Zn2Cd4SSe5 in #156, -0.5% biaxial strain in the (0001) plane by HSE06@PBE => calculated direct gap Eg,dir 1.485 eV
AgRb2Sb in #63, +1.6% biaxial strain in the (100) plane, other dimensions held by HSE06@PBE => calculated direct gap Eg,dir 1.855 eV
HSnPO3, sheet, +2.25% uniaxial strain in its plane, at right angles to a shortest lattice vector by r²SCAN => calculated direct gap Eg,dir 4.669 eV
GeSiN2O in Cm, -1% uniaxial strain along [100] by RPBE+D3 => calculated direct gap Eg,dir 3.558 eV